(101) face of α-cristobalite (SiO2) bearing 4.9 single silanols (≡Si–OH) per square nanometre, reaction O-AlH2(NMe3)* + H2O → O-AlH(OH)(NMe3)* + H2 (co-reactant's ligand exchange; following O-H* + AlH3(NMe3) → O-AlH2(NMe3)* + H2; the grafted Al is bonded to one O of the surface), simulation box cross-sectional area: 1.63 nm2
functional: r²SCAN+rVV10
theoretical energy gap of the unreacted thin slab including surface states: 5.77 eV
theoretical band gap of the thin slab at the transition state (surface states included): 4.89 eV
theoretical electronic gap of the thin slab model with its surface states following the reaction and release of any volatile product: 6.24 eV